Simulation summary

At the HSE06 level, rutile (TiO2) (uniaxial [110] strain of +3%) shows a theoretical band gap of 3.30 eV. In the lab, unstrained TiO2 (rutile, P42/mnm) shows a band gap of 3.05 eV (approximate).

At the LAK level, antiperovskite Ca3SnO (space group Pm-3m) (remark: doubtful: the gap is so narrow that the bands may be crossed or inverted) shows a theoretical smallest direct gap of 0.081 eV.

At the PBEsol level, La2GeSiO7 (space group Cm) shows an energy of formation of -2.93 eV/atom.

According to LDA, Mg4Ni3 (space group C2/m) (-1.5% equibiaxial strain in (001)) has a density of states within about 0.2 eV of the Fermi level of 0.601 states/eV per atom.

According to RPBE, Sr2TiMnO6 (space group P4/mmm) (remark: not the ground state) has a volume of 12.1 Å³/atom.

According to mBJ, Fe2Se3O9 (space group P63/m) (ε = +3% along [0001], all other strain components zero) (remark: not the ground state) has a largest spin moment on one atom of 4.160 μB.

At the AM05 level, Cr3PO7 (space group R3m) shows a net moment of 0.82 μB/atom.

At the r²SCANh level, ordered CuIn0.5Al0.5O2 (space group P-3m1) shows a theoretical band gap of 1.65 eV.

At the LAK level, In6PAs3Sb2 (space group P3m1) ((0001) plane strained biaxially by -3.6%, remaining dimensions unchanged) shows a theoretical band gap of 0.00 eV.

At the PBEsol level, Li4MoO4 (space group I4/m) shows a volume of 10.2 Å³/atom.

According to rev-vdW-DF2, graphite (C) (space group P63/mmc) (+0.5% biaxial strain in the (0001) plane) has an energy relative to the unstrained cell of 1.614 meV/atom and a mean in-plane stress, positive in tension of 6.078 GPa.

At the PET-OMat-S (machine-learned potential) level, ordered Na0.25Rb0.75H (space group Pmmm) shows a lowest optical phonon at the zone centre (negative if imaginary) of -243.3 cm⁻¹.

According to PBEsol, ordered Cd0.5Zn0.5Ga2O4 (space group F-43m) has a mean electron mass of 0.21 m_e.

According to PBEsol, Mg2Pb (space group Fm-3m) (+0.75% equibiaxial strain in (001)) has an energy relative to the unstrained cell of 0.799 meV/atom and a mean in-plane stress, positive in tension of 0.552 GPa.

At the PBEsol level, Ba2FeTeO6 (space group P4/mmm) (P4/mmm ordered phase, 67% dissimilar pairs) shows a density of 6.744 g/cm³ and a mean distance to the nearest neighbour of 2.202 Å.

At the HSE06+D3(BJ) level, Mg2SSe (space group P3m1) shows a theoretical band gap of 3.84 eV.

At the PBEsol level, TaCoNiSi2 (space group I-4m2) (at the lattice parameters of HfCoNiSi2) shows a resistivity times mean free path, ρλ (mean over directions) of 14.51 10⁻¹⁶ Ω m², a resistivity times mean free path, ρλ (in the basal plane) of 17.02 10⁻¹⁶ Ω m² and a resistivity times mean free path, ρλ (along c) of 11.20 10⁻¹⁶ Ω m².

According to PBEsol, NbSi2C3 (space group P3m1) (remark: doubtful: the average over energy may be far from the value at the Fermi level itself, and can even change the other way) has a density of states within about 0.4 eV of the Fermi level of 0.300 states/eV per atom.

At the PBEsol level, MnB2 (space group P6/mmm) (under 5 GPa) shows a change in volume of -1.891 %.

At the PBEsol level, PbSrTiZrO6 (space group F-43m) shows an energy of formation of -2.90 eV/atom.

At the MACE-MPA-0+D3(BJ) (machine-learned potential) level, ordered HfS0.5Se1.5 (space group P3m1) shows a volume of 23.3 Å³/atom.

According to PET-OMat-S (machine-learned potential), ordered In0.5Ga0.5Te (space group I222) (uniaxial [100] strain of +2%) has a volume of 31.5 Å³/atom.

At the revPBE level, BaBi2HfO6 (space group R32) shows a theoretical band gap of 0.67 eV.

According to SevenNet-0 (machine-learned potential), ordered Sn1.5Ge0.5SiN4 (space group Pm) (+1.6% equibiaxial strain in (010)) has a volume of 14.5 Å³/atom.